Within r2SCAN+rVV10, the (110) NaO₄Pt₃ surface (Pm-3n, cubic) is found to have a work function of 4.8 eV.
Within r2SCAN meta-GGA, the (11-20) BCa₂Ir surface (P-3m1, trigonal) is found to have a work function of 3.2 eV.
the (0001) Nb₃S₇ surface (P-6, hexagonal) was studied in DFT (PBE), where its work function equals 5.9 eV.
Within r2SCAN meta-GGA, the (010) BaGeRu surface (Cmcm, orthorhombic) is found to have a work function of 2.1 eV.
Within DFT (PBE), the (010) BaPt surface (Cmcm, orthorhombic) is found to have a work function of 2.1 eV.
the (211) SnTh₂ surface (I4/mcm, tetragonal) was studied in DFT (PBE), where its work function equals 3.6 eV.
Within r2SCAN meta-GGA, the (010) BaLuSeSn surface (Cmcm, orthorhombic) is found to have a work function of 1.4 eV.
the (221) SiTh₃ surface (Pm-3m, cubic) was studied in DFT (PBE), where its work function equals 3.0 eV.
Measurements on MoSi2 (I4/mmm) find a work function of 4.73 eV. the (101) alpha-molybdenum disilicide surface was studied in DFT (PBE), where its work function equals 5.0 eV.
In experiments on Cd (hcp, P63/mmc), the work function is 4.08 eV. the (10-13) hcp cadmium metal surface (P6₃/mmc, hexagonal) was studied in r2SCAN+rVV10, where its work function equals 4.1 eV.
Within r2SCAN+rVV10, the (101) GeLaPd₂ surface (Pnma, orthorhombic) is found to have a work function of 3.0 eV.
Within DFT (PBE), the (001) surface of BaRh2B2 (I4/mmm) is found to have a work function of 1.9 eV.
Within r2SCAN+rVV10, the (001) Ce₂MoN₃ surface (Immm, orthorhombic) is found to have a work function of 2.3 eV.
the (013) Ge₂PdY surface (Immm, orthorhombic) was studied in r2SCAN meta-GGA, where its work function equals 4.5 eV.
Within r2SCAN+rVV10, the (10-10) Co₃Th₇ surface (P6₃mc, hexagonal) (non-spin-polarized) is found to have a work function of 3.0 eV.
Within r2SCAN meta-GGA, the (100) HLiPd surface (P4/mmm, tetragonal) is found to have a work function of 3.0 eV.